## 2H beta-GaSe, nanosheet, 1 monolayer
r2SCAN+D3(BJ) results
average distance from each atom to its closest neighbor: 2.446 Å
separation of the outermost nuclei along the surface normal: 4.756 Å
unit-cell parameter a: 3.752 Å